Calculated properties

According to DFT (r2SCAN), F occupying the oxygen site in a-InGaZnO<sub>4</sub> cooled from the melt at 3 K/ps (on a threefold-coordinated O site with In neighbors at 2.06, 2.09 and 2.10 Å in the pristine host) (remark: a learned potential made the glass; not checked against measurements; one site in one model; in a larger cell the conduction band may take its electrons) has a trap depth E<sub>c</sub> − E<sub>t</sub> (+1/-1) of -0.53 eV.
At the DFT (r2SCAN) level, Au2TiAl (Fm-3m) (r2SCAN structure) (remark: the lattice has imaginary phonons at 295 K in one or more functionals) shows an average Fermi velocity of 5.83 ×10⁵ m/s.
At the DFT-PBEsol level, Ta on Ti's site in C54 TiSi2 (Fddd) (remark: not checked against measurements) shows a hydrostatic strain-induced shift in formation energy at ΔV/V = -1.5% of 20 meV, a hydrostatic strain-induced shift in formation energy at ΔV/V = +1.5% of -17 meV, a formation energy relative to the unstrained crystal at -2% biaxial strain in the (001) plane of 57 meV, a formation energy relative to the unstrained crystal at +2% biaxial strain in the (001) plane of -38 meV, a formation energy change ΔE<sub>form</sub> (uniaxial stress ∥ [100], -1% strain) of 15 meV and a formation energy change ΔE<sub>form</sub> (uniaxial stress ∥ [100], +1% strain) of -12 meV.
According to transition-state theory on CCSD(T)//PBE0-D3(BJ), the gas-phase reaction GeH3(NH2) → GeH2 + NH3 (remark: not checked against measurements) has a log10 k∞ (s⁻¹) at 200 °C of -13.4, a log10 k∞ (s⁻¹) at 300 °C of -8.7 and a log10 k∞ (s⁻¹) at 400 °C of -5.4.
At the rev-vdW-DF2 level, SiHI<sub>2</sub>(a) → SiHI(a) + I(a) on the Si-terminated (110) face of Mo<sub>3</sub>Si (remark: this method missed its lab check) shows a barrier height from the adsorbed reactant to the transition state of 0.20 eV.
At the r2SCAN-D4//PBE0-D3(BJ) level, the gas-phase reaction Sr(guan)2 → Sr(guan) + guan (guan: N,N'-diisopropyl-2-dimethylamidoguanidinato) (remark: not checked against measurements) shows a bond dissociation enthalpy at 298 K of 368.6 kJ mol⁻¹.
According to hybrid DFT (HSE06), iridium substituting for gallium in CuAu-type InGaAs<sub>2</sub> (total magnetic moment 1 μB for q = +1 and 2 μB for q = 0) (remark: the spin is unsure; such values missed their lab check) has an E(q = +1, R<sub>eq</sub> of q = 0) − E(q = +1, R<sub>eq</sub> of q = +1) of 0.15 eV, an electron–phonon coupling strength (Huang–Rhys factor) in charge state +1, from the geometry of charge state 0 of 12, an effective phonon energy at charge +1, +1/0 configuration coordinate of 11 meV, an E(q = 0, R<sub>eq</sub> of q = +1) − E(q = 0, R<sub>eq</sub> of q = 0) of 0.15 eV, an electron–phonon coupling strength (Huang–Rhys factor) in charge state 0, from the geometry of charge state +1 of 12 and an effective phonon energy at charge 0, +1/0 configuration coordinate of 12 meV.
According to r2SCAN+rVV10//rev-vdW-DF2, the reaction of adsorbed HCl with adsorbed O to give adsorbed OH and adsorbed Cl on the Si-terminated (111) surface of CoSi<sub>2</sub> (remark: the same calculation in rev-vdW-DF2 missed its lab check) has an activation energy E<sub>a</sub> (reference: reactants adsorbed separately) of 0.04 eV.